| crystal | symmetry | system | functional | remark | bulk modulus [GPa] | lab value |
|---|---|---|---|---|---|---|
| Cd2ZnTe3 | I-4m2 | - | LDA+U | - | 49 | - |
| wurtzite GaAs | - | - | DFT-LDA | - | 76 | GaAs (F-43m): bulk modulus 74.66 GPa (298 K, isothermal) |
| spinel MgAl2S4 | - | - | DFT (PBEsol) | - | 85 | - |
| Hf3VO8 | Cmmm | - | PET-OMat-S (machine-learned potential) | - | 256 | - |
| MnSe | I-4m2 | - | MACE-MPA-0+D3(BJ) (machine-learned potential) | doubtful | 38 | - |
| ordered Ta0.5Nb0.5C | P4/mmm | - | DFT (r2SCAN) | - | 325 | - |
| YGaAl2N4 | P-42m | - | SevenNet-0+D3(BJ) (machine-learned potential) | - | 165 | - |
| ordered Mg1.5Zn0.5SnO4 | R-3m | - | rigid-ion Morse (force field) | - | 151 | - |
| ordered Sn0.5Si0.5O2 | P-3m1 | - | MACE-MPA-0 (machine-learned potential) | - | 90 | - |
| Ni7Al2Ga2 | P-6m2 | - | PET-OMat-S (machine-learned potential) | - | 153 | - |
| Ga2AlAs2Sb | Imm2 | - | DFT-LDA | - | 67 | - |
| Ba3ZrHf2O9 | Cmmm | - | MACE-MPA-0+D3(BJ) (machine-learned potential) | - | 162 | - |
| PbSi2Ge3 | Cm | - | PET-OMAD-S (machine-learned potential) | - | 60 | - |
| Be3CaO4 | I-42m | - | DFT (PBE) | - | 146 | - |
| ordered SnS1.25Se0.75 | Cm | - | SevenNet-0 (machine-learned potential) | - | 29 | - |
| Tl2AuCuO2 | C2/m | - | DFT (PBEsol) | - | 21 | - |
| Ga3As2Sb | P3m1 | - | DFT (PBEsol) | - | 61 | - |
| CoPdMn | I4mm | - | MACE-MPA-0 (machine-learned potential) | not the ground state; doubtful: it relaxed to a cell whose proportions differ from the given one's by over 8% | 130 | - |
| YGa2N3 | P-3m1 | - | PET-MAD-S 1.6+D3(BJ) (machine-learned potential) | - | 215 | - |
| SrCaRu2O6 | Amm2 | - | MACE-MPA-0 (machine-learned potential) | - | 151 | - |
| MgCd3Zn3O7 | Cm | - | MACE-MPA-0 (machine-learned potential) | - | 104 | - |
| Na6Cl5Br | Cmmm | - | SevenNet-l3i5 (machine-learned potential) | - | 23 | - |
| ordered In0.2Ga0.8As | R3m | - | PET-OMat-S (machine-learned potential) | - | 56 | - |
| BaSrHfTaO6 | F-43m | - | MACE-MPA-0 (machine-learned potential) | - | 155 | - |
| CdHg4ZnSe6 | Cm | on the lattice of CdHg4ZnS6 | Stillinger-Weber (force field) | - | 76 | - |
| γ′-Fe3PdN | - | - | RPBE | - | 191 | - |
| Ga4PN3 | P-43m | - | PET-OMAD-S (machine-learned potential) | - | 141 | - |
| MgSiP2O8 | Amm2 | - | MACE-MPA-0+D3(BJ) (machine-learned potential) | - | 89 | - |
| CdSnZn2O4 | C2/m | - | SevenNet-l3i5 (machine-learned potential) | - | 91 | - |
| Th2FeN3 | Immm | - | MACE-MPA-0 (machine-learned potential) | - | 181 | - |
| Y2TiAlO6 | P4/mmm | - | SevenNet-l3i5 (machine-learned potential) | - | 204 | - |
| BaPbSn2O6 | Pmm2 | - | SevenNet-0 (machine-learned potential) | - | 126 | - |